DFT results

## polar orthorhombic (Pca21) Hf0.5Zr0.5O2 with Ga on 12.5% of the cation sites and Ta on 12.5% of the cation sites, stress-free, one quasi-random Hf12Zr12Ga4Ta4O64 cell, single domain, axis 1 the long one and 3 along the polarization as counted from fluorite
LDA results
remark: not checked against measurements
elastic modulus C44: 75 GPa
elastic modulus C55: 77 GPa
elastic modulus C66: 112 GPa

## an O vacancy in amorphous In-Zn oxide (In:Zn = 2:1)
r²SCAN results
remark: a learned potential made the glass; probably too shallow; leaves out levels buried in the valence band; some of its traps are shallow in r2SCAN, and may ionise in a larger cell
standard deviation across sites of the occupied Kohn–Sham defect state energy, in the 0 charge state: 0.25 eV

## B–H bond scission of BH* to B* + H* over Mo(111)
r²SCAN+rVV10//rev-vdW-DF2 results
remark: not checked against measurements
ΔE_r (each adsorbed species calculated separately): -0.05 eV

## defect of charge +2 consisting of holes self-trapped as a peroxide in amorphous InGaZnO4 obtained by cooling at 270 kelvin per picosecond, on atoms within a few Å of an O site at the top of the valence band, originally bonded to Zn at 1.94 Å, Zn at 1.99 Å, Zn at 2.00 Å, In at 2.22 Å, Fermi level at the conduction band minimum, against the perfect film
r²SCAN results
remark: a learned potential made the glass; not checked against measurements, and a related check on crystals missed; one site in one model; the holes would rather be in the valence band
ΔE_f (charge +2): 2.98 eV

## amorphous In-Ga-Zn oxide (In:Ga:Zn = 5:1:3), In atom (neighbours O at 2.04, 2.12, 2.23 and 2.28 Å; H at 1.86 Å; nearest metal Zn at 3.09 Å; 1.86 Å from the defect) at an O vacancy holding two H (charge 0; as two H on metals; the missing O was bonded to 3 In and 1 Zn; nearest metals In at 1.9 Å, In at 2.5 Å, In at 2.5 Å, Zn at 2.6 Å and In at 3.6 Å)
r²SCAN results
remark: such values missed their lab check, which had only other elements; a learned potential made the glass
¹¹⁵In nuclear quadrupole coupling constant (C_Q): -248 MHz
quadrupolar asymmetry: 0.35

## rs-AlN with 50 cation% Sc, stress-free, Al24Sc24N48 SQS supercell, one configuration
r²SCAN+rVV10 results
V per cation: 19.75 Å3

## gaseous TaHF2, name: difluorohydridotantalum
ωB97M-V//ωB97X-D3(BJ) results
remark: a ground state's spin is unsure
spin multiplicity of the ground state: 3

## Al_N in the TiN(001)/a-Al2O3/TiN(001) stack, d = 1.8 Å from the electrode's outermost plane, interface 1, 1 Al + 5 Ti coordination, 8.6×10¹³ cm^-2
r²SCAN results
remark: one site in one model; the defect moves or rebonds away from this site; includes a wider rearrangement of the stack; not checked against measurements
formation energy at the electrode's Fermi level (against fcc Al and N2 molecules): 6.07 eV

## indium zinc oxide (amorphous, 1 In per 1 Zn), H that isn't a hydroxyl's at interstitial H (charge 0; with a neutral H atom or a hole on O)
r²SCAN results
remark: a learned potential made the glass; such forms are almost never the stable ones; most sites ionize in HSE06
mean value of the isotropic ¹H hyperfine parameter over 10 sites: 671 MHz
minimum isotropic ¹H HFCC across 10 sites: 454 MHz
maximum isotropic hfc constant for ¹H (10 sites): 811 MHz
standard deviation (1σ) of the ¹H isotropic hyperfine coupling constant over 10 sites: 125 MHz

## a-Si3N4 (4.3 NH2/nm², 4.3 NH/nm²) vs. a-SiO2 (4.1 OH/nm²), initial uptake of Mo(C6H6)2 with no inhibitor, partial pressure of the precursor: 10 Pa
transition-state theory on HSE06-D3(BJ)//r²SCAN+rVV10 (no better than guessing on published processes) results
remark: r2SCAN+rVV10 missed its lab check on sticking probabilities; first steps on ideal surfaces, not a film's selectivity; one patch of a glass that a learned potential made; the limits are for a further step that takes 1 s or no time; the slab has a lower form; this approach missed its lab check on selectivity; uptake on Si3N4 may be too low; uptake on SiO2 may be too low
lower limit of lg(r_Si3N4/r_SiO2) at 150 °C: -12.2
lower limit of lg(r_Si3N4/r_SiO2) at 250 °C: -9.8
lower limit of lg(r_Si3N4/r_SiO2) at 350 °C: -8.2
upper limit of log10 of the uptake rate on Si3N4 over that on SiO2 at 150 °C: -8.7
upper limit of log10 of the uptake rate on Si3N4 over that on SiO2 at 250 °C: -5.2
upper limit of log10 of the uptake rate on Si3N4 over that on SiO2 at 350 °C: -2.2

## β-phase Si3N4 (0001) surface functionalized with NH2 at 6.0 groups/nm² and NH at 6.0 groups/nm², etch step (*N)2(*NH)Si(CH3) + HF(g) + H2O(g) → (*N)2(*NH)SiF + CH4(g) + H2O(g) (HF replacing CH3, with H2O as the proton's relay), A_cell = 1.50 nm²
r²SCAN+rVV10 results
remark: not checked against measurements
coadsorption energy E_coads of both reactant molecules (negative = bound): -1.35 eV
reaction energy from separated reactants to separated products: -1.86 eV
energy of the adsorbed products relative to the separated reactants: -2.34 eV
E(both gaseous products desorbed) − E(both adsorbed): 0.49 eV

## pristine monoclinic ZrO2(-111), etch step CF4(g) → CF3 (on 1 O) + F (on 1 Zr) (CF4 breaking its C-F bond), 1.33 nm² slab cell
r²SCAN+rVV10 results
Bader charge of the reacting Zr atom at the transition state: 2.72 e
Bader charge of the reacting O atom at the transition state: -1.13 e
Bader charge of the reacting C atom at the transition state: 2.38 e
Bader charge of the reacting F atom at the transition state: -0.63 e

## amorphous In-Ga-Zn oxide (In:Ga:Zn = 1:1:4), Ga atom (bonded to 4 O; 3.08 Å from the defect) at an O vacancy (charge +2; the missing O was bonded to 1 Ga and 3 Zn; nearest metals Zn at 2.2 Å, Zn at 2.4 Å, Ga at 2.4 Å, Zn at 2.6 Å and Ga at 3.1 Å)
LAK on r²SCAN geometries results
remark: such values missed their lab check; a learned potential made the glass
⁷¹Ga NMR quadrupolar coupling parameter C_Q: 31.5 MHz

## IrF6* → IrF5* + F* on Ir(111) precovered with 11.6 Al/nm², slab cell with a surface area of 1.03 nm²
r²SCAN+rVV10//rev-vdW-DF2 results
remark: the same calculation in rev-vdW-DF2 missed its lab check on clean surfaces' barriers; the surface itself rearranges; the search may have missed a lower arrangement of the layer; no saddle was found on the path; further bonds break past the saddle
maximum energy along the proposed reaction path, relative to the gas-phase reactant: -7.47 eV

## the aqueous reaction SiF3(NHSiH3) + NH2OH → SiF3(ONH2) + SiH3(NH2), undissociated molecules at 1 mol/L in pure water, no explicit solvent
r²SCAN-D4/SMD//B3LYP-D4 results
remark: checked against only a few measurements
ΔG of reaction (25 °C): -16.9 kJ/mol

## As-terminated GaAs(001)/Al2O3 heterostructure, As atom (bonded to 1 H at 1.52 Å, 2 Ga at 2.44 to 2.48 Å and 1 Al at 2.79 Å; 1.0 Å into the GaAs from the interface) in a stack
HSE06 results
remark: one small model of the interface
q_IAO(As) in the ground state: -0.13 e